Calculated properties

Crystal & Symmetry & Case & Theory & Remark & Result \\
\hline
InP & - & hafnium-for-indium substitution (Hf$_{In}$), lowest-energy structure taken separately for each charge & HSE06 & - & one third of the trace of the isotropic elastic dipole tensor, Tr(P)/3, in the +1 charge state with the Fermi energy at the valence-band edge (positive if the defect expands the lattice) 1.0 eV \\
CaF2 & Fm-3m & interstitial Hf, in the lowest form on its migration path & PBEsol & a rival form or path lies close; the supercell may bias an open shell's anisotropy; not checked against measurements & one third of the trace of the isotropic elastic dipole tensor, Tr(P)/3, in the +2 charge state with the Fermi energy at the valence-band edge (positive if the defect expands the lattice) 12.5 eV \\
c-BAs & - & zinc in an interstitial position (Zn$_{i}$), lowest-energy state along the hop path & r2SCAN & not checked against measurements & one third of the trace of the isotropic elastic dipole tensor, Tr(P)/3, in the +2 charge state with the Fermi energy at the valence-band edge (positive if the defect expands the lattice) 14.4 eV \\